DFT results

compound  symmetry  system  functional  remark  result
LiAgCl<sub>2</sub>  R3m  (11-20) surface, 6.0 Å film  vdW-DF-cx  -  theoretical lowest direct band-gap energy E<sub>dir</sub> 3.104 eV
ordered Ga<sub>0.2</sub>Al<sub>0.8</sub>P<sub>0.8</sub>As<sub>0.2</sub>  Cm  (010) surface, 7.9 Å film  PBE  -  electron affinity 4.26 eV
Ca<sub>2</sub>GeO<sub>4</sub> (calcium orthogermanate)  P2<sub>1</sub>/c  nitrogen dopant on an oxygen site (site 2 of 4), 1 in 16  PBE  doubtful: it includes the strain energy of another functional's geometry  substitutional energy 4.86 eV
GeSi7  R3m  -  PBEsol  -  lattice parameter a 3.861 angstrom; lattice constant c 37.78 angstrom
Cd3SSe2  Cm  Br substituting for Se (site 2 of 4), 25% Br  LDA  -  theoretical maximum bandgap in the neighbourhood of the Fermi energy 0.420 eV; theoretical HOMO-LUMO energy gap ΔE<sub>HL</sub> 0.000 eV
MoSeTe  Cm  ultrathin sheet, 2 layers  r²SCAN+rVV10  doubtful  electron affinity 3.89 eV
LiZnSb (lithium zinc antimonide)  P6<sub>3</sub>mc  (11-20) surface, 6.5 Å film  HSE06@PBE  -  theoretical lowest direct band-gap energy E<sub>dir</sub> 1.212 eV
L10 MnGa  P4/mmm  -  PBE  -  net spin moment 1.25 μB per atom